First-principles data

SC16 gallium arsenide | r2SCAN+D4 | calculated band gap 0.00 eV [measured: GaAs (phase not stated): band gap 1.43 eV (low-temperature grown)]
cubic Ni3Hf (space group Pm-3m) | LDA | calculated band gap 0.00 eV
Na2Cu2ZrS4 (space group C2/m) | HSE06 | calculated band gap 0.84 eV
cubic SnCoSm3 (space group Pm-3m) | PBEsol+SOC (remark: doubtful) | calculated band gap 0.00 eV
tetragonal Ba2HFCl2 (space group P-4m2), using the Sr2HFCl2 cell parameters | optPBE-vdW | calculated band gap 3.75 eV
orthorhombic CuPtPS2 (space group Cmc21) | GGA-PBEsol | calculated band gap 0.00 eV
rhombohedral SnGe4SSe4 (space group R3m), [0001] axis strained uniaxially by -2% | HSE06 | calculated band gap 0.61 eV
monoclinic BiLaSc2O6 (space group Cc) | DSH | calculated band gap 5.33 eV